Calculated properties

| Crystal | Case | Theory | Remark | Activation barrier (from the adsorbed state) [eV] | Transition-state energy (relative to the separated reactants) [eV] | Reverse barrier (from the adsorbed products) [eV] |
|---|---|---|---|---|---|---|
| α-cristobalite SiO₂(101) surface with 2.4 trimethylsiloxy groups/nm² and 2.4 OH/nm² | etch step (*O)Si(CH3)3 + HF(g) → *OH + SiF(CH3)3(g) (HF breaking the last Si-O back bond), 1.63 nm² surface cell | HSE06-D3(BJ)//r2SCAN+rVV10 | r2SCAN+rVV10 missed its lab check on barriers | 1.41 | 0.88 | 1.74 |